Computed values

wurtzite AlN, Pt at the Al position, total magnetization (μB): 1 for q = -2, 0 for q = -3 by DD-r²SCAN (remark: such values missed their lab check) => emission width at 0 K (electron capture at charge -2) 0.40 eV
reaction AlCl* + H* → Al* + HCl* on Al/Ru-terminated RuAl(110) by r²SCAN+rVV10//rev-vdW-DF2 (remark: this method puts whole depositions too far uphill; the slab's lower magnetic state isn't used) => reaction energy (each species adsorbed separately) 2.21 eV
amorphous Ga-Zn oxide (Ga:Zn = 2:1), Ga atom (neighbours O at 1.81, 1.83, 1.86 and 1.87 Å; nearest metal Zn at 3.13 Å; 6.2 Å from the defect) at an O vacancy holding one H (charge 0; as H on metal; the missing O was bonded to 2 Ga and 1 Zn; nearest metals Ga at 1.8 Å, Ga at 1.8 Å, Zn at 2.2 Å, Ga at 3.0 Å and Zn at 3.1 Å) by HSE06 on r²SCAN geometries (remark: not checked against measurements; a learned potential made the glass; this method's Ga and In couplings were 30 to 70% too small in two measured radicals; the isotropic part lacks core polarization; this form is never the stable one in HSE06) => isotropic ⁶⁹Ga hyperfine coupling 39.8 MHz, principal ⁶⁹Ga hyperfine value (smallest in size) 38.2 MHz, principal ⁶⁹Ga hyperfine value (middle in size) 38.5 MHz, principal ⁶⁹Ga hyperfine value (largest in size) 42.7 MHz
clean Ag(111), ordered monolayer of the alcohol C4H10O (R-OH → RO* + ½ H2, R = butyl), coverage 3.97 molecules nm⁻², 2 per surface cell by optB88-vdW on rev-vdW-DF2 geometries (remark: this kind of calculation missed its lab check; such changes were mostly too negative; noisy by about 0.05 eV) => change in work function on coating -0.71 eV
bare (0001) surface of θ-TaN ending in an Ta layer, ordered monolayer of the phosphonic acid C10H6F17O3P (R-PO(OH)2 → RPO3H* + ½ H2, R = 1H,1H,2H,2H-perfluorodecyl), coverage 3.36 molecules nm⁻², 1 per surface cell by BEEF-vdW on rev-vdW-DF2 geometries (remark: this kind of calculation missed its lab check; such changes were mostly too negative; a packing that reacted further is lower, so the layer may not last) => change in work function on coating -2.37 eV
wurtzite GaN, Os at the Ga position, charge 0, spin 1/2, about Cs symmetry, nucleus: Ga with 4 N at 1.92 to 1.95 Å, 3.36 Å from the atom with the most spin, mean of 2 alike by r²SCAN on HSE06 geometries (remark: the isotropic part lacks core polarization; in a test radical the isotropic part was over 25% off the all-electron value) => isotropic ⁶⁹Ga hyperfine coupling a 141 MHz, axial ⁶⁹Ga hyperfine coupling b (A∥ = a + 2b) 5.34 MHz
α-cristobalite SiO2(101) with 4.9 single silanols per nm², N atom (in C4H11N2Sb; bonded to 2 C and Sb; accepting an H bond from O) of the adsorbed product of the step O-Sb(NMe2)2* + H → O-Sb(NMe2)(NMeCH2)* + H2 (earlier: Sb(NMe2)3 binds at O-H and loses NMe2 as HNMe2), coverage 0.61 per nm² by r²SCAN on r²SCAN+rVV10 geometries (remark: the product may have lower forms; less sure, as electrons probably drifted into a level that the hole pulls down) => Bader charge of N (with the core hole, counting its charge) -1.18 e, adsorbate's gain of Bader electrons with the core hole (which overstates the charge transfer) 0.15
thermal ALD of TiSi2 on Si/Ti-terminated C54-TiSi2(131) (axes a < b < c) from Ti(CH3)2Cp2, then SiH4, then H2, doses: 10 Pa for 2 s then 100 Pa for 10 s then 100 Pa for 10 s, with 5 s purges by a mean-field microkinetic model on RPBE//rev-vdW-DF2 (worse than guessing on published processes) (remark: this model missed its lab check; the model has no sink for the precursor's carbon, so any that stays limits growth; saturation is unsure, as dense layers rebuild the surface; no growth of TiSi2, with solid SiC favoured; that may be false, as this functional puts deposition too far uphill) => net Si growth per cycle (100 °C) 0.00 atoms/nm², net Ti growth per cycle (100 °C) 0.00 atoms/nm², net Si growth per cycle (200 °C) 0.00 atoms/nm², net Ti growth per cycle (200 °C) 0.00 atoms/nm², net Si growth per cycle (300 °C) 0.0074 atoms/nm², net Ti growth per cycle (300 °C) 0.00 atoms/nm²